First-principles data

MFM capacitor at V = 0 (film: Pca21 Hf0.5Zr0.5O2 (001), both electrodes: Mo (110)), 8 cation planes thick, ordered alloy, bcc Mo strained to fit the film, abrupt single-domain model, polarization counted from cubic fluorite, with 1/2 O removed for each outermost cation at its top interface, at the top electrode / LDA on r2SCAN+rVV10 geometries (remark: the same calculation in r2SCAN+rVV10 missed its lab check; includes any change in the interface's bonding) / change in electron Schottky barrier height on polarization reversal (P away from minus toward the electrode) 0.45 eV